According to ωB97M-V//ωB97X-D3(BJ), ReO₃⁻ formation from gaseous ReO₃H by electron-induced ion-pair dissociation with loss of H⁺ (remark: not checked against measurements) has a thermochemical threshold at 0 K of 13.28 eV.
At the CCSD(T)//ωB97X-D3(BJ) level, the gas-phase dissociative ionization e⁻ + CoO(OH) → Co(OH) + O⁺ + 2 e⁻ (remark: not checked against measurements; some of this molecule's thresholds have a large triples correction) shows a thermochemical threshold at 0 K of 18.19 eV.
According to PBE0-D3(BJ)//ωB97X-D3(BJ), the gas-phase EI fragmentation pathway La(SH)₃ + e⁻ → [La(SH)₂]⁺ + SH + 2e⁻ (remark: not checked against measurements) has a thermochemical threshold at 0 K of 9.62 eV.
According to B2GP-PLYP-D3(BJ)//ωB97X-D3(BJ), the gas-phase dissociative ionization e⁻ + Cu(nacnac)(PH3) → Cu(PH3)⁺ + nacnac + 2 e⁻ (nacnac: N,N'-dimethyl-2,4-pentanediiminato) (remark: not checked against measurements; spin-contaminated) has a thermochemical threshold at 0 K of 10.36 eV.
At the r²SCAN-D4//ωB97X-D3(BJ) level, the reaction CH₃CHF₂(g) + e⁻ → CH₃CF₂(g) + H⁻(g) (parent molecule: 1,1-difluoroethane) (remark: not checked against measurements) shows a thermochemical threshold at 0 K of 3.34 eV.
According to PBE0-D3(BJ)//ωB97X-D3(BJ), the gas-phase dissociative ionization e⁻ + Ga(OMe)3 → Ga(OMe)2⁺ + OCH3 + 2 e⁻ (remark: not checked against measurements) has a thermochemical threshold at 0 K of 10.89 eV.
At the r²SCAN-D4//ωB97X-D3(BJ) level, the gas-phase dissociative ionization e⁻ + NiCl(OH) → NiCl⁺ + OH + 2 e⁻ (remark: not checked against measurements) shows a thermochemical threshold at 0 K of 12.91 eV.
At the B2GP-PLYP-D3(BJ)//ωB97X-D3(BJ) level, the gas-phase dissociative ionization e⁻ + InMe2(StBu) → InMe2⁺ + StBu + 2 e⁻ (remark: not checked against measurements) shows a thermochemical threshold at 0 K of 9.01 eV.
At the PBE0-D3(BJ)//ωB97X-D3(BJ) level, the gas-phase dissociative electron attachment e⁻ + tBuNH2 → CH3C(CH2)(CH3)NH2⁻ + H (parent molecule: tert-butylamine) (remark: not checked against measurements) shows a thermochemical threshold at 0 K of 4.05 eV.
At the PBE0-D3(BJ)//ωB97X-D3(BJ) level, the gas-phase dissociative electron attachment e⁻ + Ir(acac)3 → Ir(acac)2 + acac⁻ (acac: acetylacetonato) (remark: not checked against measurements) shows a thermochemical threshold at 0 K of 0.59 eV.
According to B2GP-PLYP-D3(BJ)//ωB97X-D3(BJ), e + SiF₃(NH₃) → F + SiF₂(NH₃)+ + 2e (dissociative ionization, gas phase) (remark: not checked against measurements) has a thermochemical threshold at 0 K of 12.19 eV.
At the B2GP-PLYP-D3(BJ)//ωB97X-D3(BJ) level, the gas-phase dissociative electron attachment e⁻ + HfMeCl2 → HfCl2⁻ + CH3 (remark: not checked against measurements) shows a thermochemical threshold at 0 K of 1.76 eV.
At the B2GP-PLYP-D3(BJ)//ωB97X-D3(BJ) level, the gas-phase dissociative electron attachment e⁻ + NbEtCl4 → NbEtCl3 + Cl⁻ (remark: not checked against measurements) shows a thermochemical threshold at 0 K of -0.22 eV.
According to ωB97M-V//ωB97X-D3(BJ), the gas-phase dissociative ionization e⁻ + Ta(NMe2)4 → Ta(NMe2)3 + NMe2⁺ + 2 e⁻ (remark: not checked against measurements; a ground state's spin is unsure; the ion is taken intact, though it has a lower isomer) has a thermochemical threshold at 0 K of 12.44 eV.
According to PBE0-D3(BJ)//ωB97X-D3(BJ), the reaction Al(O)H(g) + e⁻ → AlO(g) + H⁻(g) (remark: not checked against measurements) has a thermochemical threshold at 0 K of 2.33 eV.
According to ωB97M-V//ωB97X-D3(BJ), the gas-phase dissociative electron attachment e⁻ + Si(allyl)H3 → SiH3 + allyl⁻ (remark: not checked against measurements) has a thermochemical threshold at 0 K of 2.61 eV.
According to B2GP-PLYP-D3(BJ)//ωB97X-D3(BJ), the gas-phase ion-pair dissociation e⁻ + BF₂(OH₂) → BF(OH₂)⁺ + F⁻ + e⁻ (remark: not checked against measurements) has a thermochemical threshold at 0 K of 9.58 eV.
According to CCSD(T)//ωB97X-D3(BJ), the gas-phase dissociative ionization e⁻ + SiMe2(OEt) → SiMe2⁺ + OEt + 2 e⁻ (remark: not checked against measurements; a structure keeps a stray imaginary mode) has a thermochemical threshold at 0 K of 11.62 eV.
At the PBE0-D3(BJ)//ωB97X-D3(BJ) level, the gas-phase dissociative ionization e⁻ + Zr(OiPr)3 → Zr(OiPr)2 + OiPr⁺ (rearranged) + 2 e⁻ (remark: not checked against measurements; a ground state's spin is unsure) shows a thermochemical threshold at 0 K of 10.78 eV.
According to r²SCAN-D4//ωB97X-D3(BJ), the gas-phase ion-pair formation e⁻ + BCl2(SMe) → BCl(SMe)⁺ + Cl⁻ + e⁻ (remark: not checked against measurements) has a thermochemical threshold at 0 K of 8.34 eV.
At the PBE0-D3(BJ)//ωB97X-D3(BJ) level, the gas-phase dissociative ionization e⁻ + NiCpH → NiH + Cp⁺ + 2 e⁻ (remark: not checked against measurements) shows a thermochemical threshold at 0 K of 11.06 eV.
At the ωB97M-V//ωB97X-D3(BJ) level, the gas-phase dissociative ionization e⁻ + AlCl2(NHtBu) → AlCl2 + NHtBu⁺ (rearranged) + 2 e⁻ (remark: not checked against measurements) shows a thermochemical threshold at 0 K of 9.27 eV.
At the PBE0-D3(BJ)//ωB97X-D3(BJ) level, the gas-phase ion-pair dissociation e⁻ + RuH₂Cl → RuH₂⁺ (rearranged) + Cl⁻ + e⁻ (remark: not checked against measurements; a species has a lower, rearranged form) shows a thermochemical threshold at 0 K of 7.31 eV.
At the r²SCAN-D4//ωB97X-D3(BJ) level, the gas-phase dissociative ionization e⁻ + La(iPrCp)3 → La(iPrCp)2 + iPrCp⁺ (rearranged) + 2 e⁻ (remark: not checked against measurements) shows a thermochemical threshold at 0 K of 11.04 eV.